Simulation summary

Task: estimate the optB86b-vdW on r²SCAN geometries result for tantalum-site copper (Cu_Ta) in tantalum monocarbide (#225) (remark: not checked against measurements).
Answer: solution energy of Cu relative to bulk Cu and bulk Ta 4.12 eV

Q: What does r²SCAN+rVV10 give for one Ne atom in organosilicate glass (SiCOH) with CH3/Si = 1 (Si22C22O33H66 model) (most stable location in one simulation box, center-to-nearest-atom distance in undisturbed glass: 2.54 Å, shortest contact: Ne···H 2.61 Å) (remark: not checked against measurements; the glass is a bond-switching model)?
A: The insertion energy (from the gas phase, negative when bound) is -0.12 eV and the zero-point energy correction to the solution energy is 0.01 eV.

Q: What does rev-vdW-DF2 on r²SCAN+rVV10 geometries give for one NH3 molecule in porous organosilicate glass (SiCOH) with a CH3:Si ratio of 2:3 (Si27C18O45H54 model) (most stable location in one simulation box, center-to-nearest-atom distance in undisturbed glass: 2.56 Å, shortest contact: H···O 2.30 Å) (remark: not checked against measurements; the glass is a bond-switching model)?
A: The insertion energy (from the gas phase, negative when bound) is -0.36 eV.

Task: estimate the r2SCAN meta-GGA result for an interstitial Ru atom in amorphous hydrogenated silicon carbonitride, a-SiCN:H, containing 39 at.% H (q = +2, EF = Eg/2 above the VBM, average of the lowest-energy sites of all cells) (remark: not checked against measurements; the glass is a bond-switching model; the glass settled further in some cells).
Answer: heat of solution relative to bulk Ru 4.70 eV and solution energy relative to a free Ru atom -1.57 eV

Q: What does r2SCAN meta-GGA give for an extra Na atom in amorphous Ta2O5 (charge +1, Fermi level at mid-gap, mean over cells' lowest sites) (remark: not checked against measurements; a learned potential made the glass)?
A: The heat of solution relative to bulk Na is -3.13 eV and the solution energy relative to a free Na atom is -4.20 eV.

Q: What does PBEsol on rescaled r²SCAN geometries give for H bound to the N vacancy in niobium mononitride (#187) (H coordination: 6 Nb + 2 N, incl. E_f of the N vacancy, μ_H from H2(g), μ_N from elemental N) (remark: not checked against measurements)?
A: The energy of solution ΔE_sol (ZPE not included) is 4.63 eV and the heat of solution with the ZPE correction calculated in r2SCAN is 4.63 eV.

Q: What does rev-vdW-DF2 on r²SCAN+rVV10 geometries give for one H2 molecule in organosilicate glass (SiCOH) with CH2 as a quarter of its bridges (modelled as Si32C16O48H32) (at one cell's lowest site, centred 2.84 Å from the nearest atom of the undisturbed glass, closest contact H to H 2.79 Å) (remark: not checked against measurements; the glass is a bond-switching model)?
A: The insertion energy (from the gas phase, negative when bound) is -0.11 eV.

Task: estimate the PBE0-D3(BJ) on r²SCAN+rVV10 geometries result for one triplet O2 molecule in H12Si108 model of a-Si:H with 10% H (most stable location in one simulation box, center-to-nearest-atom distance in undisturbed glass: 2.22 Å, shortest contact: O···H 2.35 Å) (remark: not checked against measurements; a learned potential made the glass; the search can miss sites where the gas takes an electron or reacts; for the intact gas, which may also react with the glass).
Answer: insertion energy (from the gas phase, negative when bound) 0.11 eV

Task: estimate the r2SCAN meta-GGA result for hydrogen at an interstitial site (H_i) in tungsten (#229) (most favorable position, H 4-fold coordinated by W, with respect to H in gaseous H2).
Answer: energy of solution ΔE_sol (ZPE not included) 0.94 eV and dissolution energy including zero-point vibrational energy 1.07 eV

Q: What does DD-PBE0 on r²SCAN geometries give for an extra Rb atom in hydrogenated amorphous silicon carbonitride (SiCN:H) with 39% H (charge +1, Fermi level at mid-gap, mean over cells' lowest sites) (remark: not checked against measurements; the glass is a bond-switching model; the glass settled further in some cells)?
A: The solution energy relative to a free Rb atom is -1.47 eV.

Q: What does PBEsol on rescaled r²SCAN geometries give for He bound to the Al vacancy in scandium trialuminide (#221) (He next to 8 Al and 4 Sc, including the vacancy's formation, He taken from He gas, removed Al referred to the pure element) (remark: not checked against measurements)?
A: The energy of solution ΔE_sol (ZPE not included) is 2.83 eV and the heat of solution with the ZPE correction calculated in r2SCAN is 2.90 eV.

Task: estimate the PBEsol on r²SCAN geometries result for Mn on N's site in Ti2N (P42/mnm) (remark: not checked against measurements).
Answer: solution energy of Mn relative to bulk Mn and N2 6.80 eV

Task: estimate the PBE0-D3(BJ) on r²SCAN+rVV10 geometries result for one H2 molecule in amorphous SiOₓ with x = 1.75 (modelled as Si40O70) (at one cell's lowest site, centred 3.14 Å from the nearest atom of the undisturbed glass, closest contact H to O 2.94 Å) (remark: not checked against measurements; the glass is a bond-switching model).
Answer: insertion energy (from the gas phase, negative when bound) -0.16 eV

Task: estimate the r²SCAN+rVV10 result for one CH4 molecule in Si28B24N54C8H10 model of amorphous SiBCN with 8 at.% hydrogen (most stable location in one simulation box, center-to-nearest-atom distance in undisturbed glass: 2.42 Å, shortest H···H contact: 2.20 Å) (remark: not checked against measurements; the glass is a bond-switching model; for the intact gas, which may also react with the glass).
Answer: insertion energy (from the gas phase, negative when bound) -0.41 eV and zero-point energy correction to the solution energy 0.05 eV

Q: What does r2SCAN meta-GGA give for an interstitial Y atom in amorphous hydrogenated silicon carbonitride, a-SiCN:H, containing 39 at.% H (q = +2, EF = Eg/2 above the VBM, average of the lowest-energy sites of all cells) (remark: not checked against measurements; the glass is a bond-switching model; charge or spin leaves the guest in some cells; the glass settled further in some cells)?
A: The heat of solution relative to bulk Y is 1.51 eV and the solution energy relative to a free Y atom is -2.60 eV.

Q: What does HSE06 on r²SCAN geometries give for an extra Rb atom in fluorosilicate glass (SiOF) with 7% F (charge +1, Fermi level at mid-gap, mean over cells' lowest sites) (remark: not checked against measurements; the glass is a bond-switching model)?
A: The solution energy relative to a free Rb atom is -3.47 eV.